First-principles data

* CdAg$_{3}$(0001) slab (P6$_{3}$/mmc), 9.6 Å thick: RPBE work function 4.34 eV
* ordered In$_{0.75}$Ga$_{0.25}$Te$_{0.25}$Se$_{0.75}$ (P3m1), Al substitutional on Ga, sublattice concentration 1/4: MACE-MPA-0+D3(BJ) (machine-learned potential) substitution energy -0.15 eV
* ordered CsCl$_{0.2}$Br$_{0.8}$(100) slab (I4/m), 11.3 Å thick: PBE electron affinity χ 0.68 eV
* IrMnB$_{4}$ (Pmm2): PBEsol electronic density of states near the Fermi level (within about 0.2 eV) 0.318 states/eV per atom
* In2SeS (Cm): PBE+D3(BJ) volume 27.5 Å^3/atom
* monoclinic hafnium oxide(001) slab, 5.2 Å thick: LDA (remark: doubtful: it includes the strain energy of another functional's geometry) specific surface energy 1.75 J m-2
* CoAg2Cu (Ama2): SevenNet-l3i5 (machine-learned potential) heat of formation 0.27 eV per atom
* Sn$_{2}$PbSSe$_{2}$ (P3m1): PBEsol heat of formation -0.48 eV per atom
* ordered In$_{1.5}$Ga$_{0.5}$AsN (Pm): LDA calculated E$_{g}$ 0.00 eV
* ZnWO4 (P2/c), (001) surface, 5.0 Å film: PBEsol calculated E$_{g}$ 3.58 eV
* BiSb$_{3}$Se$_{2}$Te$_{4}$ (Cm), 2D form, 1 layer thick: r2SCAN+D4 electron affinity χ 4.18 eV
* NiAs-type nickel(II) telluride(10$\bar{1}$0) slab, 3.4 Å thick: PBEsol specific surface energy 0.63 J m-2